DFT results

CMgTi2 (No. 194) | r2SCAN meta-GGA | volume per atom 15.5 Å³ per atom